Computed values

4H-SiC (P63mc) with Be on 6.25% of the C sites (3.0×10²¹ cm⁻³), periodic array of neutral dopants, site beside 4 Si (quasi-cubic), at the undoped r2SCAN lattice, a competing form, moved to the site beside 4 Si (hexagonal), site symmetry 3m
functional: DFT (r2SCAN)
remark: not checked against measurements
energy relative to the preferred configuration with 3m site symmetry: 0.02 eV
mean nearest-neighbour distance of beryllium: 2.030 Å
min. NN distance of Be: 1.976 Å
maximum nearest-neighbor (NN) distance d_max of Be: 2.048 Å
Be off-center displacement: 0.09 Å
total moment μ_tot per dopant: 0.63 μB